RPBE predicts that a lone Si ad-atom on Mo(100) (remark: the same calculation in r2SCAN+rVV10 missed its lab check on barriers) has an Ed (hopping, easiest direction) of 1.524 eV, an adatom migration barrier for hopping in the second most favorable direction of 1.879 eV and an E_exch, barrier for swapping with a top-layer atom of 1.806 eV.
r²SCAN+rVV10 predicts that a single Mo adatom on monolayer WSe2 under 1.5% of biaxial tension (remark: this method missed its lab check on barriers) has an Ed (hopping, easiest direction) of 0.079 eV.